[r2SCAN+rVV10//rev-vdW-DF2] reaction MoCp2Cl2(g) + 5 O2(g) → Mo(s) + Cl2(g) + 10 CO(g) + 5 H2(g) (remark: this method missed its lab check, putting depositions too far uphill): electronic reaction energy ΔEr = -4.37 eV, Gibbs free energy of reaction at 200 °C and 1 bar partial pressure of each gas = -12.89 eV, Gibbs free energy of reaction at 300 °C and 1 bar partial pressure of each gas = -14.38 eV, Gibbs free energy of reaction at 400 °C and 1 bar partial pressure of each gas = -15.87 eV
[optB88-vdW//rev-vdW-DF2] the reaction Co(acac)2(g) + 4 Zn(C2H5)2(g) → Co(s) + 4 Zn(g) + 2 CH3CCH(g) + 8 C2H4(g) + 4 CO(g) + 7 H2(g), acac: acetylacetonate (remark: this method missed its lab check, putting depositions too far uphill): electronic reaction energy ΔEr = 17.02 eV, Gibbs free energy of reaction at 200 °C and 1 bar partial pressure of each gas = 1.87 eV, Gibbs free energy of reaction at 300 °C and 1 bar partial pressure of each gas = -0.83 eV, Gibbs free energy of reaction at 400 °C and 1 bar partial pressure of each gas = -3.52 eV
[RPBE//rev-vdW-DF2] reaction TaI5(g) + 3/2 [AlI3]2(g) + 7 H2(g) → Al3Ta(s) + 14 HI(g) (remark: this method missed its lab check, putting depositions too far uphill): electronic reaction energy ΔEr = 10.90 eV, Gibbs free energy of reaction at 200 °C and 1 bar partial pressure of each gas = 7.24 eV, Gibbs free energy of reaction at 300 °C and 1 bar partial pressure of each gas = 6.57 eV, Gibbs free energy of reaction at 400 °C and 1 bar partial pressure of each gas = 5.91 eV
[optB88-vdW//rev-vdW-DF2] the reaction Ti(N(CH3)2)2Cl2(g) + 8 SiH2I2(g) → TiSi2(s) + 4 SiI4(g) + 2 CH3NCH2(g) + 2 SiH3Cl(g) + 6 H2(g) (remark: this method missed its lab check, putting depositions too far uphill): electronic reaction energy ΔEr = 3.07 eV, Gibbs free energy of reaction at 200 °C and 1 bar partial pressure of each gas = 0.39 eV, Gibbs free energy of reaction at 300 °C and 1 bar partial pressure of each gas = -0.07 eV, Gibbs free energy of reaction at 400 °C and 1 bar partial pressure of each gas = -0.54 eV
[rev-vdW-DF2] the reaction 2 MoOCl4(g) + 8/7 (CH3)2NNH2(g) → Mo2N(s) + 6/7 CO2(g) + 8/7 HCN(g) + 2/7 CO(g) + 1/14 N2(g) + 8 HCl(g) (remark: this method missed its lab check, putting depositions too far uphill): electronic reaction energy ΔEr = 3.70 eV, Gibbs free energy of reaction at 200 °C and 1 bar partial pressure of each gas = -1.96 eV, Gibbs free energy of reaction at 300 °C and 1 bar partial pressure of each gas = -2.95 eV, Gibbs free energy of reaction at 400 °C and 1 bar partial pressure of each gas = -3.94 eV
[rev-vdW-DF2] reaction Ir(C2H4)2(acac)(g) + 13/2 H2(g) → Ir(s) + 2 CO(g) + 7 CH4(g), acac: acetylacetonate (remark: this method missed its lab check, putting depositions too far uphill): electronic reaction energy ΔEr = -5.01 eV, Gibbs free energy of reaction at 200 °C and 1 bar partial pressure of each gas = -5.90 eV, Gibbs free energy of reaction at 300 °C and 1 bar partial pressure of each gas = -6.22 eV, Gibbs free energy of reaction at 400 °C and 1 bar partial pressure of each gas = -6.51 eV
[RPBE//rev-vdW-DF2] reaction Ni(iPr-amd)2(g) + Si2H6(g) → NiSi2(s) + 6 C2H2(g) + 4 HCN(g) + 12 H2(g), iPr-amd: N,N'-diisopropylacetamidinate (remark: this method missed its lab check, putting depositions too far uphill): electronic reaction energy ΔEr = 20.41 eV, Gibbs free energy of reaction at 200 °C and 1 bar partial pressure of each gas = 3.90 eV, Gibbs free energy of reaction at 300 °C and 1 bar partial pressure of each gas = 1.09 eV, Gibbs free energy of reaction at 400 °C and 1 bar partial pressure of each gas = -1.76 eV
[optB88-vdW//rev-vdW-DF2] reaction 3 HfN(s) + (CH3)3CNH2(g) → Hf3N4(s) + 5/4 C(s) + 11/4 CH4(g) (remark: not checked against measurements): electronic reaction energy ΔEr = -1.67 eV, Gibbs free energy of reaction at 200 °C and 1 bar partial pressure of each gas = -2.86 eV, Gibbs free energy of reaction at 300 °C and 1 bar partial pressure of each gas = -3.06 eV, Gibbs free energy of reaction at 400 °C and 1 bar partial pressure of each gas = -3.26 eV
[optB88-vdW//rev-vdW-DF2] the reaction Zr(CH3)2Cp2(g) + 2 SiH3N(CH3)2(g) → ZrSi2(s) + 2 CH3NCH2(g) + 6 C2H4(g) (remark: this method missed its lab check, putting depositions too far uphill): electronic reaction energy ΔEr = 4.00 eV, Gibbs free energy of reaction at 200 °C and 1 bar partial pressure of each gas = 0.38 eV, Gibbs free energy of reaction at 300 °C and 1 bar partial pressure of each gas = -0.38 eV, Gibbs free energy of reaction at 400 °C and 1 bar partial pressure of each gas = -1.13 eV
[optB88-vdW//rev-vdW-DF2] the reaction Cu(acac)2(g) + Zn(C2H5)2(g) → Cu(s) + Zn(g) + Hacac(g) + CH3C(CH2)OH(g) + CH2CO(g) + 2 C2H4(g), Hacac: acetylacetone (enol), acac: acetylacetonate (remark: this method missed its lab check, putting depositions too far uphill): electronic reaction energy ΔEr = 2.78 eV, Gibbs free energy of reaction at 200 °C and 1 bar partial pressure of each gas = -0.26 eV, Gibbs free energy of reaction at 300 °C and 1 bar partial pressure of each gas = -0.84 eV, Gibbs free energy of reaction at 400 °C and 1 bar partial pressure of each gas = -1.41 eV
[optB88-vdW//rev-vdW-DF2] reaction 5 MoH2Cp2(g) + 3 SiCl4(g) + 11 H2(g) → Mo5Si3(s) + 5 CpH(g) + 15/2 C2H4(g) + 5 C2H2(g) + 12 HCl(g) (remark: this method missed its lab check, putting depositions too far uphill): electronic reaction energy ΔEr = 17.26 eV, Gibbs free energy of reaction at 200 °C and 1 bar partial pressure of each gas = 8.16 eV, Gibbs free energy of reaction at 300 °C and 1 bar partial pressure of each gas = 6.11 eV, Gibbs free energy of reaction at 400 °C and 1 bar partial pressure of each gas = 4.12 eV
[optB88-vdW//rev-vdW-DF2] reaction MoO2Br2(g) + 3 SiCl4(g) + 8 H2(g) → MoSi2(s) + SiBr2(g) + 12 HCl(g) + 2 H2O(g) (remark: this method missed its lab check, putting depositions too far uphill): electronic reaction energy ΔEr = 9.10 eV, Gibbs free energy of reaction at 200 °C and 1 bar partial pressure of each gas = 6.83 eV, Gibbs free energy of reaction at 300 °C and 1 bar partial pressure of each gas = 6.28 eV, Gibbs free energy of reaction at 400 °C and 1 bar partial pressure of each gas = 5.75 eV
[RPBE//rev-vdW-DF2] the reaction HfBr4(g) + 1/2 Si2Cl6(g) + 7/2 H2(g) → HfSi(s) + 4 HBr(g) + 3 HCl(g) (remark: this method missed its lab check, putting depositions too far uphill): electronic reaction energy ΔEr = 5.95 eV, Gibbs free energy of reaction at 200 °C and 1 bar partial pressure of each gas = 4.51 eV, Gibbs free energy of reaction at 300 °C and 1 bar partial pressure of each gas = 4.23 eV, Gibbs free energy of reaction at 400 °C and 1 bar partial pressure of each gas = 3.95 eV
[optB88-vdW//rev-vdW-DF2] the reaction Ti(N(CH3)2)3Cp(g) + 2 SiH3Cl(g) → TiSi(s) + 3 CH3NCH2(g) + SiCl2(g) + 5/2 C2H4(g) + 2 H2(g) (remark: this method missed its lab check, putting depositions too far uphill): electronic reaction energy ΔEr = 5.62 eV, Gibbs free energy of reaction at 200 °C and 1 bar partial pressure of each gas = 1.31 eV, Gibbs free energy of reaction at 300 °C and 1 bar partial pressure of each gas = 0.48 eV, Gibbs free energy of reaction at 400 °C and 1 bar partial pressure of each gas = -0.34 eV
[rev-vdW-DF2] reaction Ru(acac)3(g) + 11/6 Al(CH3)3(g) → Ru(s) + 11/6 Al(acac)(CH3)2(g) + 2/3 CH3CHO(g) + 11/4 C2H4(g) + 5/6 CO2(g), acac: acetylacetonate (remark: this method missed its lab check, putting depositions too far uphill): electronic reaction energy ΔEr = -2.35 eV, Gibbs free energy of reaction at 200 °C and 1 bar partial pressure of each gas = -4.75 eV, Gibbs free energy of reaction at 300 °C and 1 bar partial pressure of each gas = -5.22 eV, Gibbs free energy of reaction at 400 °C and 1 bar partial pressure of each gas = -5.67 eV
[r2SCAN+rVV10//rev-vdW-DF2] reaction Al(CH3CH(CH2)CH3)3(g) + Ru(EtCp)2(g) → RuAl(s) + 3 CH3C(CH2)CH3(g) + 14/3 CH3CCH(g) + 7/6 H2(g) (remark: this method missed its lab check, putting depositions too far uphill): electronic reaction energy ΔEr = 9.86 eV, Gibbs free energy of reaction at 200 °C and 1 bar partial pressure of each gas = 3.43 eV, Gibbs free energy of reaction at 300 °C and 1 bar partial pressure of each gas = 2.25 eV, Gibbs free energy of reaction at 400 °C and 1 bar partial pressure of each gas = 1.08 eV
[r2SCAN+rVV10//rev-vdW-DF2] reaction 2 Ni(iPr-dad)2(g) + SiHCl3(g) + 13 H2(g) → Ni2Si(s) + 16 C2H4(g) + 3 HCl(g) + 8 NH3(g), iPr-dad: 1,4-diisopropyl-1,4-diazabutadiene (remark: this method missed its lab check, putting depositions too far uphill): electronic reaction energy ΔEr = 6.85 eV, Gibbs free energy of reaction at 200 °C and 1 bar partial pressure of each gas = -2.89 eV, Gibbs free energy of reaction at 300 °C and 1 bar partial pressure of each gas = -5.07 eV, Gibbs free energy of reaction at 400 °C and 1 bar partial pressure of each gas = -7.19 eV
[rev-vdW-DF2] the reaction 1/2 [NiCl2]2(g) + chd(g) → Ni(s) + C6H6(g) + 2 HCl(g), chd: 1,3-cyclohexadiene (remark: this method missed its lab check, putting depositions too far uphill): electronic reaction energy ΔEr = -1.08 eV, Gibbs free energy of reaction at 200 °C and 1 bar partial pressure of each gas = -1.99 eV, Gibbs free energy of reaction at 300 °C and 1 bar partial pressure of each gas = -2.14 eV, Gibbs free energy of reaction at 400 °C and 1 bar partial pressure of each gas = -2.29 eV
[rev-vdW-DF2] the reaction 5 ZrSi2(s) + Zr(N(CH3)2)4(g) → 2 ZrSi(s) + 8 SiC(s) + 4 ZrN(s) + 12 H2(g) (remark: this method missed its lab check, putting depositions too far uphill): electronic reaction energy ΔEr = -7.94 eV, Gibbs free energy of reaction at 200 °C and 1 bar partial pressure of each gas = -15.69 eV, Gibbs free energy of reaction at 300 °C and 1 bar partial pressure of each gas = -16.76 eV, Gibbs free energy of reaction at 400 °C and 1 bar partial pressure of each gas = -17.86 eV
[r2SCAN+rVV10//rev-vdW-DF2] reaction Ni(iPr-amd)2(g) + Al(CH3)3(g) → NiAl(s) + 2 CH3CH(CH3)NC(CH3)NC(CH3)CH3(g) + 3/2 C2H4(g) + 5/2 H2(g), iPr-amd: N,N'-diisopropylacetamidinate (remark: this method missed its lab check, putting depositions too far uphill): electronic reaction energy ΔEr = 1.46 eV, Gibbs free energy of reaction at 200 °C and 1 bar partial pressure of each gas = -1.72 eV, Gibbs free energy of reaction at 300 °C and 1 bar partial pressure of each gas = -2.26 eV, Gibbs free energy of reaction at 400 °C and 1 bar partial pressure of each gas = -2.81 eV
[r2SCAN+rVV10//rev-vdW-DF2] reaction Cu(hfac)(vtms)(g) + 2 Al(CH3)3(g) → CuAl2(s) + vtms(g) + 11/16 CF2CCHCCF(g) + 63/16 CH3F(g) + 2 CO(g) + 13/8 CH4(g), hfac: hexafluoroacetylacetonate, vtms: vinyltrimethylsilane, SiC5H12 (remark: this method missed its lab check, putting depositions too far uphill): electronic reaction energy ΔEr = 5.00 eV, Gibbs free energy of reaction at 200 °C and 1 bar partial pressure of each gas = 0.60 eV, Gibbs free energy of reaction at 300 °C and 1 bar partial pressure of each gas = -0.28 eV, Gibbs free energy of reaction at 400 °C and 1 bar partial pressure of each gas = -1.14 eV
[rev-vdW-DF2] the reaction TiI4(g) + 4/3 (CH3)2NNH2(g) → TiN(s) + 4/3 CH3NCH2(g) + 1/6 N2(g) + 4 HI(g) (remark: this method missed its lab check, putting depositions too far uphill): electronic reaction energy ΔEr = 1.41 eV, Gibbs free energy of reaction at 200 °C and 1 bar partial pressure of each gas = -1.28 eV, Gibbs free energy of reaction at 300 °C and 1 bar partial pressure of each gas = -1.71 eV, Gibbs free energy of reaction at 400 °C and 1 bar partial pressure of each gas = -2.14 eV
[RPBE//rev-vdW-DF2] 5 Ti(N(CH₃)₂)4 + 4 SiHCl₃ → Ti₅Si₄ + 20 CH₃NCH₂ + 6 H₂ + 12 HCl (Ti₅Si₄ solid, all other species gaseous) (remark: this method missed its lab check, putting depositions too far uphill): electronic reaction energy ΔEr = 29.37 eV, Gibbs free energy of reaction at 200 °C and 1 bar partial pressure of each gas = 6.47 eV, Gibbs free energy of reaction at 300 °C and 1 bar partial pressure of each gas = 2.41 eV, Gibbs free energy of reaction at 400 °C and 1 bar partial pressure of each gas = -1.67 eV
[optB88-vdW//rev-vdW-DF2] the reaction Pt(MeCp)(CH3)3(g) + 41/2 O3(g) → Pt(s) + 9 CO2(g) + 11/2 H2(g) + 41/2 O2(g) + 5/2 H2O(g) (remark: this method missed its lab check, putting depositions too far uphill): electronic reaction energy ΔEr = -69.75 eV, Gibbs free energy of reaction at 200 °C and 1 bar partial pressure of each gas = -80.53 eV, Gibbs free energy of reaction at 300 °C and 1 bar partial pressure of each gas = -82.66 eV, Gibbs free energy of reaction at 400 °C and 1 bar partial pressure of each gas = -84.75 eV
[rev-vdW-DF2] the reaction NiCp(NO)(g) + SiH4(g) → NiSi(s) + 4/5 CpH(g) + CO(g) + 3/5 H2(g) + NH3(g) (remark: this method missed its lab check, putting depositions too far uphill): electronic reaction energy ΔEr = -2.85 eV, Gibbs free energy of reaction at 200 °C and 1 bar partial pressure of each gas = -3.68 eV, Gibbs free energy of reaction at 300 °C and 1 bar partial pressure of each gas = -3.87 eV, Gibbs free energy of reaction at 400 °C and 1 bar partial pressure of each gas = -4.07 eV
[optB88-vdW//rev-vdW-DF2] the reaction 5 Ti(CH3)Cl3(g) + 21 SiH3Cl(g) → Ti5Si3(s) + 18 SiH2Cl2(g) + 11 H2(g) + 5 CH4(g) (remark: this method missed its lab check, putting depositions too far uphill): electronic reaction energy ΔEr = -3.52 eV, Gibbs free energy of reaction at 200 °C and 1 bar partial pressure of each gas = -6.42 eV, Gibbs free energy of reaction at 300 °C and 1 bar partial pressure of each gas = -7.07 eV, Gibbs free energy of reaction at 400 °C and 1 bar partial pressure of each gas = -7.71 eV
[optB88-vdW//rev-vdW-DF2] reaction CoH(PF₃)₄(g) + 2/3 Si₃H₈(g) → CoSi₂(s) + 4 PF₃(g) + 19/6 H₂(g) (remark: this method missed its lab check, putting depositions too far uphill): electronic reaction energy ΔEr = 0.44 eV, Gibbs free energy of reaction at 200 °C and 1 bar partial pressure of each gas = -3.43 eV, Gibbs free energy of reaction at 300 °C and 1 bar partial pressure of each gas = -4.15 eV, Gibbs free energy of reaction at 400 °C and 1 bar partial pressure of each gas = -4.87 eV
[rev-vdW-DF2] reaction Rh(C2H4)2Cp(g) + 1/2 CH3OH(g) → Rh(s) + CpH(g) + 2 C2H4(g) + 1/2 HCHO(g) (remark: this method missed its lab check, putting depositions too far uphill): electronic reaction energy ΔEr = 0.89 eV, Gibbs free energy of reaction at 200 °C and 1 bar partial pressure of each gas = -0.76 eV, Gibbs free energy of reaction at 300 °C and 1 bar partial pressure of each gas = -1.07 eV, Gibbs free energy of reaction at 400 °C and 1 bar partial pressure of each gas = -1.38 eV
[optB88-vdW//rev-vdW-DF2] reaction 2 Ni(iPr-amd)2(g) + 7/2 [AlCl3]2(g) + 13/2 H2(g) → Ni2Al3(s) + 4 Al(iPr-amd)Cl2(g) + 13 HCl(g), iPr-amd: N,N'-diisopropylacetamidinate (remark: this method missed its lab check, putting depositions too far uphill): electronic reaction energy ΔEr = 5.50 eV, Gibbs free energy of reaction at 200 °C and 1 bar partial pressure of each gas = 1.68 eV, Gibbs free energy of reaction at 300 °C and 1 bar partial pressure of each gas = 0.89 eV, Gibbs free energy of reaction at 400 °C and 1 bar partial pressure of each gas = 0.12 eV
[rev-vdW-DF2] overall reaction W(C₆H₆)₂(g) + 18 CH₃CH(CH₃)OH(g) → W(s) + 18 CH₃C(CH₃)O(g) + 12 CH₄(g) (remark: this method missed its lab check, putting depositions too far uphill): electronic reaction energy ΔEr = -2.00 eV, Gibbs free energy of reaction at 200 °C and 1 bar partial pressure of each gas = -12.99 eV, Gibbs free energy of reaction at 300 °C and 1 bar partial pressure of each gas = -14.94 eV, Gibbs free energy of reaction at 400 °C and 1 bar partial pressure of each gas = -16.87 eV
[rev-vdW-DF2] reaction 13/2 [Al(N(CH3)2)3]2(g) + 12 Ti(CH3)Cl3(g) → Ti3Al(s) + 12 Al(N(CH3)2)2(CH3)(g) + 9 TiCl4(g) + 15 CH3NCH2(g) + 15/2 H2(g) (remark: this method missed its lab check, putting depositions too far uphill): electronic reaction energy ΔEr = 32.02 eV, Gibbs free energy of reaction at 200 °C and 1 bar partial pressure of each gas = 9.43 eV, Gibbs free energy of reaction at 300 °C and 1 bar partial pressure of each gas = 5.33 eV, Gibbs free energy of reaction at 400 °C and 1 bar partial pressure of each gas = 1.25 eV
[RPBE//rev-vdW-DF2] reaction 2 HfSi(s) + Si2H6(g) → 2 HfSi2(s) + 3 H2(g) (remark: not checked against measurements): electronic reaction energy ΔEr = -0.16 eV, Gibbs free energy of reaction at 200 °C and 1 bar partial pressure of each gas = -1.17 eV, Gibbs free energy of reaction at 300 °C and 1 bar partial pressure of each gas = -1.35 eV, Gibbs free energy of reaction at 400 °C and 1 bar partial pressure of each gas = -1.54 eV